DFT (r2SCAN) predicts that an In atom (bonded to 5 O; 3.85 Å from the defect) at an O vacancy with one H 2.8 Å away (charge -1; as H on metal; the missing O was bonded to 3 In; the metals nearest to the vacant site are In at 1.5 Å, In at 1.9 Å, In at 2.3 Å, In at 2.8 Å and In at 3.4 Å) in amorphous In-Zn oxide (In:Zn = 5:1) (remark: not checked against measurements; a learned potential made the glass; metals trap two of the electrons, and in HSE06 such forms are almost never as stable as charge +1; without the cell's charged background, about 0.2 eV higher per unit of positive charge; with the core hole its sign may differ) has an initial-state In 1s core-level binding energy shift relative to the In average in the defect-free film of 0.26 eV and an In 1s BE shift (initial state only, same atom, defective minus pristine) of 0.15 eV.
DFT (r2SCAN) predicts that an In atom (with a share of the trapped electrons; neighbours O at 2.10, 2.15, 2.32 and 2.49 Å; nearest metal Zn at 2.54 Å; 1.97 Å from the defect) at an O vacancy with one H 2.2 Å away (charge -1; as H on metal; the missing O was bonded to 2 In and 1 Zn; the metals nearest to the vacant site are Zn at 1.7 Å, In at 2.0 Å, In at 2.4 Å, Zn at 2.9 Å and Ga at 3.5 Å) in amorphous multicomponent oxide with In, Ga and Zn cations in a mole ratio of 2:1:2 (remark: not checked against measurements; a learned potential made the glass; metals trap two of the electrons, and in HSE06 such forms are almost never as stable as charge +1; without the cell's charged background, about 0.2 eV higher per unit of positive charge; with the core hole its sign may differ) has an initial-state In 1s core-level binding energy shift relative to the In average in the defect-free film of -0.05 eV and an In 1s BE shift (initial state only, same atom, defective minus pristine) of 0.52 eV.
DFT (r2SCAN) predicts that an In atom (bonded to 4 O; to 5 O without the defect; 2.07 Å from the defect) at an O vacancy with one H 3.2 Å away (charge -1; as H on metal; the missing O was bonded to 2 In, 1 Ga and 1 Zn; the metals nearest to the vacant site are Ga at 1.5 Å, In at 1.9 Å, In at 2.1 Å, Ga at 3.7 Å and In at 3.8 Å) in amorphous multicomponent oxide with In, Ga and Zn cations in a mole ratio of 4:1:1 (remark: not checked against measurements; a learned potential made the glass; it may ionize in a larger cell; metals trap two of the electrons, and in HSE06 such forms are almost never as stable as charge +1; includes a lasting rearrangement of the glass; without the cell's charged background, about 0.2 eV higher per unit of positive charge; with the core hole its sign may differ) has an initial-state In 1s core-level binding energy shift relative to the In average in the defect-free film of 0.67 eV and an In 1s BE shift (initial state only, same atom, defective minus pristine) of 0.31 eV.
DFT (r2SCAN) gives an In atom (bonded to 4 O; to 5 O without the defect; 2.44 Å from the defect) at an O vacancy holding one H (charge +1; as H on metal; the missing O was bonded to 1 In and 2 Ga; nearest metals Ga at 1.9 Å, Ga at 1.9 Å, In at 2.4 Å, In at 3.4 Å and Ga at 3.5 Å) in amorphous indium-gallium oxide (1:1 In:Ga) (remark: not checked against measurements; a learned potential made the glass; without the cell's charged background, about 0.2 eV higher per unit of positive charge; with the core hole its sign may differ) an initial-state In 1s core-level binding energy shift relative to the In average in the defect-free film of 0.35 eV and an In 1s BE shift (initial state only, same atom, defective minus pristine) of 0.57 eV.
DFT (r2SCAN) predicts that an In atom (bonded to 6 O; 3.48 Å from the defect) at interstitial H (charge -1; as H on metal; nearest metals Zn at 1.7 Å, Zn at 1.8 Å, Zn at 2.9 Å, Zn at 2.9 Å and In at 3.1 Å) in amorphous In-Ga-Zn oxide (In:Ga:Zn = 5:1:6) (remark: not checked against measurements; a learned potential made the glass; usually not the lowest form at this charge; without the cell's charged background, about 0.2 eV higher per unit of positive charge; with the core hole its sign may differ) has an initial-state In 1s core-level binding energy shift relative to the In average in the defect-free film of -0.22 eV and an In 1s BE shift (initial state only, same atom, defective minus pristine) of -0.01 eV.
DFT (r2SCAN) gives an In atom (bonded to 6 O; 3.89 Å from the defect) at interstitial H (charge -1; as H on metal; nearest metals In at 1.7 Å, Ga at 2.6 Å, In at 2.7 Å, Ga at 2.8 Å and Zn at 2.8 Å) in amorphous multicomponent oxide with In, Ga and Zn cations in a mole ratio of 1:4:1 (remark: not checked against measurements; a learned potential made the glass; usually not the lowest form at this charge; without the cell's charged background, about 0.2 eV higher per unit of positive charge; with the core hole its sign may differ) an initial-state In 1s core-level binding energy shift relative to the In average in the defect-free film of -0.29 eV and an In 1s BE shift (initial state only, same atom, defective minus pristine) of -0.28 eV.
DFT (r2SCAN) gives an In atom (bonded to 5 O; to 6 O without the defect; 3.91 Å from the defect) at an O vacancy (charge +2; the missing O was bonded to 3 In and 1 Zn; nearest metals Zn at 2.1 Å, In at 2.5 Å, In at 2.6 Å, In at 2.8 Å and Zn at 3.1 Å) in amorphous multicomponent oxide with In, Ga and Zn cations in a mole ratio of 5:1:3 (remark: not checked against measurements; a learned potential made the glass; includes a lasting rearrangement of the glass; without the cell's charged background, about 0.2 eV higher per unit of positive charge; with the core hole its sign may differ) an initial-state In 1s core-level binding energy shift relative to the In average in the defect-free film of -0.12 eV and an In 1s BE shift (initial state only, same atom, defective minus pristine) of -0.10 eV.
DFT (r2SCAN) predicts that an In atom (neighbours O at 2.09, 2.10, 2.13, 2.30 and 2.38 Å; H at 1.81 Å; nearest metal Ga at 3.00 Å; 1.81 Å from the defect) at interstitial H (charge -1; as H on metal; nearest metals In at 1.8 Å, Ga at 1.9 Å, Ga at 2.6 Å, In at 2.7 Å and Ga at 3.2 Å) in amorphous indium-gallium oxide (1:2 In:Ga) (remark: not checked against measurements; a learned potential made the glass; usually not the lowest form at this charge; without the cell's charged background, about 0.2 eV higher per unit of positive charge; with the core hole its sign may differ) has an initial-state In 1s core-level binding energy shift relative to the In average in the defect-free film of -0.09 eV and an In 1s BE shift (initial state only, same atom, defective minus pristine) of -0.37 eV.
DFT (r2SCAN) predicts that an In atom (bonded to 5 O; 2.07 Å from the defect) at an O vacancy (charge +2; the missing O was bonded to 4 In; nearest metals In at 2.1 Å, In at 2.2 Å, In at 2.4 Å, In at 2.6 Å and In at 3.5 Å) in amorphous indium-gallium oxide (3:1 In:Ga) (remark: not checked against measurements; a learned potential made the glass; the structure isn't a minimum in HSE06; without the cell's charged background, about 0.2 eV higher per unit of positive charge; with the core hole its sign may differ) has an initial-state In 1s core-level binding energy shift relative to the In average in the defect-free film of -0.07 eV and an In 1s BE shift (initial state only, same atom, defective minus pristine) of -0.19 eV.
DFT (r2SCAN) predicts that an In atom (with a share of the trapped electrons; neighbours O at 2.12, 2.19, 2.20 and 2.27 Å; nearest metal In at 2.77 Å; 3.79 Å from the defect) at interstitial H (charge -1; as a hydroxyl; nearest metals In at 2.4 Å, In at 2.5 Å, In at 2.5 Å, In at 2.6 Å and Ga at 3.0 Å) in amorphous indium-gallium oxide (2:1 In:Ga) (remark: not checked against measurements; a learned potential made the glass; metals trap two of the electrons, and in HSE06 such forms are almost never as stable as charge +1; includes a lasting rearrangement of the glass; without the cell's charged background, about 0.2 eV higher per unit of positive charge; with the core hole its sign may differ) has an initial-state In 1s core-level binding energy shift relative to the In average in the defect-free film of 0.04 eV and an In 1s BE shift (initial state only, same atom, defective minus pristine) of 0.38 eV.
DFT (r2SCAN) gives an In atom (neighbours O at 2.12, 2.14, 2.15 and 2.19 Å; H at 1.76 Å; nearest metal Ga at 3.15 Å; 1.76 Å from the defect) at interstitial H (charge -1; as H on metal; nearest metals In at 1.8 Å, Zn at 2.1 Å, Ga at 2.7 Å, Zn at 3.1 Å and Ga at 3.5 Å) in amorphous multicomponent oxide with In, Ga and Zn cations in a mole ratio of 3:2:1 (remark: not checked against measurements; a learned potential made the glass; usually not the lowest form at this charge; without the cell's charged background, about 0.2 eV higher per unit of positive charge; with the core hole its sign may differ) an initial-state In 1s core-level binding energy shift relative to the In average in the defect-free film of -0.21 eV and an In 1s BE shift (initial state only, same atom, defective minus pristine) of -0.32 eV.
DFT (r2SCAN) predicts that an In atom (bonded to 5 O; 3.49 Å from the defect) at interstitial H (charge -1; as H on metal; nearest metals Zn at 1.7 Å, Zn at 1.7 Å, Ga at 2.9 Å, Zn at 3.1 Å and Ga at 3.4 Å) in amorphous In-Ga-Zn oxide (In:Ga:Zn = 1:3:6) (remark: not checked against measurements; a learned potential made the glass; usually not the lowest form at this charge; without the cell's charged background, about 0.2 eV higher per unit of positive charge; with the core hole its sign may differ) has an initial-state In 1s core-level binding energy shift relative to the In average in the defect-free film of -0.56 eV and an In 1s BE shift (initial state only, same atom, defective minus pristine) of -0.12 eV.
DFT (r2SCAN) predicts that an In atom (bonded to 5 O; 2.64 Å from the defect) at an O vacancy with one H 3.7 Å away (charge -1; as H on metal; the missing O was bonded to 1 In, 1 Ga and 1 Zn; the metals nearest to the vacant site are In at 2.2 Å, In at 2.6 Å, Ga at 3.3 Å, Zn at 3.6 Å and Ga at 3.8 Å) in amorphous In-Ga-Zn oxide (In:Ga:Zn = 2:1:1) (remark: not checked against measurements; a learned potential made the glass; it may ionize in a larger cell; metals trap two of the electrons, and in HSE06 such forms are almost never as stable as charge +1; includes a lasting rearrangement of the glass; without the cell's charged background, about 0.2 eV higher per unit of positive charge; with the core hole its sign may differ) has an initial-state In 1s core-level binding energy shift relative to the In average in the defect-free film of 0.06 eV and an In 1s BE shift (initial state only, same atom, defective minus pristine) of 0.27 eV.
DFT (r2SCAN) predicts that an In atom (bonded to 5 O; 2.45 Å from the defect) at an O vacancy (charge +2; the missing O was bonded to 3 In and 1 Ga; nearest metals Ga at 2.0 Å, In at 2.3 Å, In at 2.4 Å, In at 2.9 Å and In at 3.5 Å) in amorphous In-Ga-Zn oxide (In:Ga:Zn = 10:1:1) (remark: not checked against measurements; a learned potential made the glass; includes a lasting rearrangement of the glass; without the cell's charged background, about 0.2 eV higher per unit of positive charge; with the core hole its sign may differ) has an initial-state In 1s core-level binding energy shift relative to the In average in the defect-free film of 0.04 eV and an In 1s BE shift (initial state only, same atom, defective minus pristine) of 0.06 eV.
DFT (r2SCAN) gives an In atom (with a share of the trapped electrons; neighbours O at 2.19, 2.19, 2.37 and 2.38 Å; nearest metal Ga at 2.64 Å; 4.89 Å from the defect) at an O vacancy holding one H (charge -1; as H on metal; the missing O was bonded to 1 In, 1 Ga and 1 Zn; nearest metals Zn at 1.7 Å, In at 2.0 Å, Ga at 2.6 Å, Ga at 3.4 Å and Ga at 3.6 Å) in a-InGaZnO4 (cooling rate 3 K/ps) (remark: not checked against measurements; a learned potential made the glass; metals trap two of the electrons, and in HSE06 such forms are almost never as stable as charge +1; without the cell's charged background, about 0.2 eV higher per unit of positive charge; with the core hole its sign may differ) an initial-state In 1s core-level binding energy shift relative to the In average in the defect-free film of 0.26 eV and an In 1s BE shift (initial state only, same atom, defective minus pristine) of -0.07 eV.
DFT (r2SCAN) predicts that an In atom (bonded to 6 O; 3.80 Å from the defect) at an O vacancy (charge +2; the missing O was bonded to 3 In; nearest metals In at 2.1 Å, In at 2.5 Å, In at 2.8 Å, Zn at 3.0 Å and Zn at 3.3 Å) in amorphous indium-zinc oxide (2:1 In:Zn) (remark: not checked against measurements; a learned potential made the glass; includes a lasting rearrangement of the glass; without the cell's charged background, about 0.2 eV higher per unit of positive charge; with the core hole its sign may differ) has an initial-state In 1s core-level binding energy shift relative to the In average in the defect-free film of -0.26 eV and an In 1s BE shift (initial state only, same atom, defective minus pristine) of 0.11 eV.
DFT (r2SCAN) gives an In atom (bonded to 4 O; 3.47 Å from the defect) at interstitial H (charge -1; as a hydroxyl; nearest metals In at 2.5 Å, In at 2.6 Å, In at 2.8 Å, In at 2.9 Å and In at 3.0 Å) in In2O3 (amorphous) (remark: not checked against measurements; a learned potential made the glass; it may ionize in a larger cell; metals trap two of the electrons, and in HSE06 such forms are almost never as stable as charge +1; includes a lasting rearrangement of the glass; without the cell's charged background, about 0.2 eV higher per unit of positive charge; with the core hole its sign may differ) an initial-state In 1s core-level binding energy shift relative to the In average in the defect-free film of 0.18 eV and an In 1s BE shift (initial state only, same atom, defective minus pristine) of 0.12 eV.
DFT (r2SCAN) gives an In atom (bonded to 5 O; 2.45 Å from the defect) at an O vacancy (charge +2; the missing O was bonded to 2 In and 1 Zn; nearest metals In at 2.4 Å, In at 2.4 Å, Zn at 2.7 Å, Zn at 3.0 Å and Zn at 3.4 Å) in amorphous indium-zinc oxide (1:3 In:Zn) (remark: not checked against measurements; a learned potential made the glass; without the cell's charged background, about 0.2 eV higher per unit of positive charge; with the core hole its sign may differ) an initial-state In 1s core-level binding energy shift relative to the In average in the defect-free film of 0.42 eV and an In 1s BE shift (initial state only, same atom, defective minus pristine) of 0.27 eV.
DFT (r2SCAN) gives an In atom (with a share of the trapped electrons; neighbours O at 2.11, 2.17, 2.20 and 2.20 Å; nearest metal Zn at 3.02 Å; 2.08 Å from the defect) at an O vacancy (charge 0; the missing O was bonded to 2 In and 2 Zn; nearest metals Zn at 1.7 Å, In at 2.1 Å, In at 2.1 Å, Zn at 2.7 Å and Zn at 3.3 Å) in amorphous indium-zinc oxide (1:2 In:Zn) (remark: not checked against measurements; a learned potential made the glass; it may ionize in a larger cell; with the core hole its sign may differ) an initial-state In 1s core-level binding energy shift relative to the In average in the defect-free film of 0.45 eV and an In 1s BE shift (initial state only, same atom, defective minus pristine) of 0.20 eV.
DFT (r2SCAN) gives an In atom (bonded to 5 O; 3.61 Å from the defect) at an O vacancy (charge 0; the missing O was bonded to 2 In and 1 Zn; nearest metals In at 1.8 Å, Zn at 2.0 Å, In at 2.1 Å, In at 3.5 Å and Ga at 3.5 Å) in amorphous multicomponent oxide with In, Ga and Zn cations in a mole ratio of 4:2:3 (remark: not checked against measurements; a learned potential made the glass; with the core hole its sign may differ) an initial-state In 1s core-level binding energy shift relative to the In average in the defect-free film of -0.05 eV and an In 1s BE shift (initial state only, same atom, defective minus pristine) of 0.04 eV.
DFT (r2SCAN) gives an In atom (bonded to 6 O; to 7 O without the defect; 2.39 Å from the defect) at interstitial H (charge +1; as a hydroxyl; nearest metals Zn at 2.3 Å, In at 2.4 Å, Ga at 2.6 Å, In at 2.6 Å and Ga at 2.8 Å) in amorphous multicomponent oxide with In, Ga and Zn cations in a mole ratio of 1:2:1 (remark: not checked against measurements; a learned potential made the glass; without the cell's charged background, about 0.2 eV higher per unit of positive charge; with the core hole its sign may differ) an initial-state In 1s core-level binding energy shift relative to the In average in the defect-free film of 0.28 eV and an In 1s BE shift (initial state only, same atom, defective minus pristine) of 0.28 eV.
DFT (r2SCAN) predicts that an In atom (bonded to 5 O; 2.59 Å from the defect) at interstitial H (charge -1; as a hydroxyl; nearest metals Zn at 2.3 Å, Zn at 2.3 Å, Zn at 2.5 Å, Zn at 2.5 Å and In at 2.6 Å) in amorphous In-Zn oxide (In:Zn = 1:5) (remark: not checked against measurements; a learned potential made the glass; it may ionize in a larger cell; metals trap two of the electrons, and in HSE06 such forms are almost never as stable as charge +1; without the cell's charged background, about 0.2 eV higher per unit of positive charge; with the core hole its sign may differ) has an initial-state In 1s core-level binding energy shift relative to the In average in the defect-free film of 0.17 eV and an In 1s BE shift (initial state only, same atom, defective minus pristine) of 0.18 eV.
DFT (r2SCAN) predicts that an In atom (bonded to 5 O; 2.81 Å from the defect) at an O vacancy holding two H (charge +2; as one H on metal and a hydroxyl; the missing O was bonded to 1 In, 1 Ga and 2 Zn; nearest metals Zn at 2.0 Å, Zn at 2.0 Å, In at 2.2 Å, Ga at 2.4 Å and Zn at 3.4 Å) in amorphous multicomponent oxide with In, Ga and Zn cations in a mole ratio of 1:1:2 (remark: not checked against measurements; a learned potential made the glass; without the cell's charged background, about 0.2 eV higher per unit of positive charge; with the core hole its sign may differ) has an initial-state In 1s core-level binding energy shift relative to the In average in the defect-free film of 0.45 eV and an In 1s BE shift (initial state only, same atom, defective minus pristine) of 0.56 eV.
DFT (r2SCAN) gives an In atom (bonded to 5 O; to 6 O without the defect; 2.43 Å from the defect) at interstitial H (charge +1; as a hydroxyl; nearest metals In at 2.4 Å, In at 2.4 Å, Ga at 2.4 Å, Zn at 2.6 Å and Zn at 3.2 Å) in amorphous In-Ga-Zn oxide (In:Ga:Zn = 3:1:2) (remark: not checked against measurements; a learned potential made the glass; without the cell's charged background, about 0.2 eV higher per unit of positive charge; with the core hole its sign may differ) an initial-state In 1s core-level binding energy shift relative to the In average in the defect-free film of -0.12 eV and an In 1s BE shift (initial state only, same atom, defective minus pristine) of 0.31 eV.
DFT (r2SCAN) gives an In atom (bonded to 5 O; 3.66 Å from the defect) at an O vacancy holding one H (charge +1; as H on metal; the missing O was bonded to 2 In and 2 Ga; nearest metals Ga at 1.9 Å, Ga at 2.4 Å, In at 2.4 Å, In at 2.8 Å and In at 3.4 Å) in amorphous multicomponent oxide with In, Ga and Zn cations in a mole ratio of 2:3:1 (remark: not checked against measurements; a learned potential made the glass; without the cell's charged background, about 0.2 eV higher per unit of positive charge; with the core hole its sign may differ) an initial-state In 1s core-level binding energy shift relative to the In average in the defect-free film of 0.16 eV and an In 1s BE shift (initial state only, same atom, defective minus pristine) of -0.03 eV.
DFT (r2SCAN) gives an In atom (bonded to 6 O; 3.98 Å from the defect) at an O vacancy holding one H (charge -1; as H on metal; the missing O was bonded to 1 In and 3 Zn; nearest metals In at 1.6 Å, Zn at 2.0 Å, Zn at 2.0 Å, Zn at 2.2 Å and Zn at 3.1 Å) in amorphous multicomponent oxide with In, Ga and Zn cations in a mole ratio of 2:1:3 (remark: not checked against measurements; a learned potential made the glass; it may ionize in a larger cell; metals trap two of the electrons, and in HSE06 such forms are almost never as stable as charge +1; without the cell's charged background, about 0.2 eV higher per unit of positive charge; with the core hole its sign may differ) an initial-state In 1s core-level binding energy shift relative to the In average in the defect-free film of -0.37 eV and an In 1s BE shift (initial state only, same atom, defective minus pristine) of -0.19 eV.
DFT (r2SCAN) gives an In atom (bonded to 5 O and 1 H; to 6 O without the defect; 1.96 Å from the defect) at an O vacancy holding one H (charge +1; as H on metal; the missing O was bonded to 3 In; nearest metals In at 1.9 Å, In at 2.3 Å, In at 2.6 Å, Zn at 3.3 Å and Zn at 3.3 Å) in amorphous indium-zinc oxide (1:1 In:Zn) (remark: not checked against measurements; a learned potential made the glass; includes a lasting rearrangement of the glass; without the cell's charged background, about 0.2 eV higher per unit of positive charge; with the core hole its sign may differ) an initial-state In 1s core-level binding energy shift relative to the In average in the defect-free film of 0.07 eV and an In 1s BE shift (initial state only, same atom, defective minus pristine) of 0.24 eV.
DFT (r2SCAN) gives an In atom (bonded to 6 O; 2.65 Å from the defect) at interstitial H (charge +1; as a hydroxyl; nearest metals Zn at 2.3 Å, In at 2.6 Å, In at 2.6 Å, In at 2.6 Å and In at 3.0 Å) in amorphous In-Ga-Zn oxide (In:Ga:Zn = 3:1:1) (remark: not checked against measurements; a learned potential made the glass; the structure isn't a minimum in HSE06; includes a lasting rearrangement of the glass; without the cell's charged background, about 0.2 eV higher per unit of positive charge; with the core hole its sign may differ) an initial-state In 1s core-level binding energy shift relative to the In average in the defect-free film of 0.20 eV and an In 1s BE shift (initial state only, same atom, defective minus pristine) of 0.29 eV.